Calculated properties

r²SCAN predicts that interstitial H atom in the vicinity of the a-ZrO2/a-Al2O3 interface (site in a-Al2O3 at 4.7 Å from interface no. 2, bound to 1 O in the +1 state and to 2 Al in the -1 state) (remark: one site in one model; a metastable level in HSE06; the same calculation in HSE06 missed its lab check) has a transition level above valence band of amorphous ZrO2 (0/-1) of 1.62 eV.